Crystal	Space group	Method	Volume [Å³ per atom]
Rb2ZnSnTe4	I-42m, tetragonal	PET-OMAD-S+D3(BJ) (machine-learned potential)	31.2
SiTe	Cm, monoclinic	r2SCAN+rVV10	30.8
Gd7Cu8Ge10	Cmmm, orthorhombic	PBE+U	18.7
Mg5ZnS4TeSe	Pm, monoclinic	PET-MAD-S 1.6 (machine-learned potential)	24.3